We ran PBEsol on ordered Cs0.5Rb0.5AuClF2 (Cm, monoclinic) and found that its volume per atom is 25.7 Å³/atom.
When CuPt-ordered InAs0.5Sb0.5 is calculated with PBEsol, the volume per atom is 31.4 Å³/atom.
We ran MACE-MPA-0 (machine-learned potential) on ordered LiSnBr0.5Cl2.5 (P1, triclinic) and found that its volume per atom is 27.4 Å³/atom.
When PrInSe2 (Amm2) is calculated with r2SCAN, the volume per atom is 26.0 Å³/atom.
We ran AM05 on Ag2ZnGeS2Se2 (Fmm2) and found that its volume per atom is 22.8 Å³/atom.
We ran r2SCAN on ordered In0.2Ga0.8Sb (Imm2, orthorhombic) and found that its volume per atom is 30.0 Å³/atom.
When Zr2Pd3Ag (P4mm, tetragonal) is calculated with HSEsol, the volume per atom is 17.0 Å³/atom.
We ran MACE-MPA-0 (machine-learned potential) on CsNaSn2O3 (C2, monoclinic) and found that its volume per atom is 26.1 Å³/atom.